{"compound": "Al4SbAs3", "space_group": "P-43m, #215", "method": "rSCAN", "mh* (harmonic average over directions) [m_0]": 0.233, "maximum zone-centre vibrational frequency of the computational cell [cm^-1]": 394.3, "enthalpy of mixing ΔH_mix from the F-43m end members AlAs and AlSb [meV per atom]": 32.55}
{"compound": "InSbTe3", "space_group": "P-1, #2", "system": "neutral antimony antisite on the indium site, supercell of 30 atoms", "method": "PBE+D3(BJ)", "electronic density of states near the Fermi level (within about 0.4 eV) [states/eV per atom]": 0.339}